DFT results

pristine Ru(0001), full inhibitor layer of (dimethylamino)trimethylsilane (bound by SiMe3(NMe2) → SiC5H14N* + ½ H2), grafting density 1.9 molecules/nm², 1.57 nm² simulation cell by r2SCAN+rVV10 -> mean C–Ru bond distance between adsorbate and surface 2.33 Å, mean N–Ru bond distance between adsorbate and surface 2.34 Å, Bader charge of the largest adsorbed moiety of a molecule, averaged over the molecules -0.38 e, Δμ per cell vs. the uninhibited surface (positive for positive end outward) 1.79 e Å